{"formula": "MgZn2S3", "sg": "Cmc21", "case": "O_{i} (q = 0) center, 48-atom cell, from the pure elements", "xc": "MACE-MPA-0+D3(BJ) (machine-learned potential)", "E_f [eV]": -1.1}
{"formula": "Cs4In2SeCl9", "sg": "Cm", "case": "far pair", "xc": "r2SCAN meta-GGA", "remark": "doubtful: the cells may be in different spin or electronic states, so their differences needn't come from the stated change", "pair binding energy (negative = bound) [eV]": -0.658}
{"formula": "Rh3Ni4", "case": "(001)-oriented film, about 12 Å thick ({100} on the underlying cubic axes), with Co for the outermost Rh", "xc": "DFT (PBEsol)", "spin polarisation of the electronic states near the Fermi level [%]": -60.40}
{"formula": "Sc8Ta", "sg": "I4/mmm", "case": "(001) surface, 6.7 Å film", "xc": "r2SCAN meta-GGA", "calculated VBM–CBM gap [eV]": 0.0}
{"formula": "TaNbO5", "sg": "C2", "case": "H_{O} center (site 1 of 6), 1 in 20", "xc": "r2SCAN meta-GGA", "remark": "doubtful: the result may have an error that comes from the set-up or the analysis", "largest atomic spin magnetic moment [μ_B]": 0.360}
{"formula": "orthorhombic SrCuO2", "case": "Sc_{Sr} center, 1 in 8", "xc": "r2SCAN meta-GGA", "electronic density of states near the Fermi level (within about 0.4 eV) [states/eV per atom]": 0.219}
{"formula": "Sc6SbSe5", "sg": "C2/m", "case": "S_{Se} center (site 1 of 3), 1 in 20", "xc": "DFT (PBEsol)", "substitution energy [eV]": -0.7}
{"formula": "TlHgInBr3Cl3", "sg": "P1", "xc": "DFT (PBEsol)", "average volume per atom [A^3/atom]": 32}
{"formula": "WPt3", "sg": "Pmmn", "xc": "r2SCAN meta-GGA", "average volume per atom [A^3/atom]": 15}
{"formula": "Ca2MgCu2", "sg": "P-3m1", "case": "neutral Cu vacancy, 30-atom cell", "xc": "DFT (PBEsol)", "electronic density of states near the Fermi level (within about 0.4 eV) [states/eV per atom]": 0.672}
{"formula": "In3BiSb2S6", "sg": "Cm", "xc": "DFT-LDA", "remark": "doubtful", "conduction-band effective mass [mₑ]": 0.24}
{"formula": "Rb9BaCu2Sb4", "sg": "P1", "case": "middle pair", "xc": "MS0", "remark": "doubtful: the moment doesn't fit the electron count, so bands are partly filled on this k-mesh", "calculated largest Eg near the Fermi energy [eV]": 0.826, "calculated highest occupied to lowest unoccupied eigenvalue gap [eV]": 0.000}
{"formula": "ZrNiCuSi2", "sg": "I-4m2", "case": "Y_{Zr} center, 1 in 5", "xc": "OFR2", "electronic density of states near the Fermi level (within about 0.4 eV) [states/eV per atom]": 0.327}
{"formula": "CrPt5P", "sg": "P4/mmm", "case": "Sb_{Cr} center, 1 in 4", "xc": "MACE-MPA-0 (machine-learned potential)", "substitution energy [eV]": 0.1}
{"formula": "Ca2Pd4CuAs3", "sg": "P-4m2", "case": "V_{Pd} (q = 0) center (site 1 of 3), 30-atom cell, from the pure elements", "xc": "DFT (PBEsol)", "E_f [eV]": 1.1}
{"formula": "Sr2CaAu", "sg": "Pnma", "case": "(010) surface, 5.2 Å film", "xc": "HSE12s", "electronic density of states near the Fermi level (within about 0.2 eV) [states/eV per atom]": 0.815}